{"compound": "(Ca, Nb)-codoped GaN in the rocksalt structure (25% and 12.5% of cation sites, respectively)", "system": "zero stress, one Ga30Ca12Nb6N48 special quasirandom structure (SQS)", "method": "r2SCAN+rVV10", "CN_eff(Ga)": 4.2, "mean bond length around Ga [Å]": 2.031, "CN_eff(Nb)": 4.8, "mean bond length around Nb [Å]": 2.048, "CN_eff(Ca)": 5.5, "mean bond length around Ca [Å]": 2.414}
{"compound": "third intermediate in the aqueous cleavage of the Ga-O bond of Ga(OH)2(H2O)-OSi(OH)3 (a cluster model of a silicate of Ga) by H3PO4", "system": "3 further explicit waters, etchant at 1 mol/L, a path on which the metal first binds the new group; at this point: with the bond whole and a new group other than water on the metal", "method": "B3LYP-D4/C-PCM", "distance between the central Ga and the leaving O [Å]": 2.077}
{"compound": "the transition state of the gas-phase ligand exchange IrCl(CO)3 + SiH2Cl2 → IrH(CO)3 + SiHCl3", "system": "singlet path, step 1 of 2", "method": "ωB97X-D3(BJ)", "imaginary-mode wavenumber (magnitude) [cm⁻¹]": 71, "d(Ir–Si) of the additional bond between the reactants [Å]": 2.84, "Ir-Si Mayer bond order (extra bond between the reactants)": 0.14, "net charge of the first reactant fragment from Hirshfeld population analysis [e]": 0.00}
{"compound": "reaction Ru(cymene)(tmm)* → Ru(cyclo[C(CH(CH3)2)CHCHC(CH2)CHCH])(tmm)* + H* on Ru(0001) precovered with 1.9 tmm per nm²", "system": "1.59 nm² cell, cymene: p-cymene, tmm: trimethylenemethane", "method": "r2SCAN+rVV10//rev-vdW-DF2", "remark": "the same calculation in rev-vdW-DF2 missed its lab check on clean surfaces' barriers; the barrier may be too high, as the path starts above the reactants' lowest state; it binds differently on the clean surface", "change in transition-state energy from the clean surface, with both energies relative to the gas [eV]": 1.19}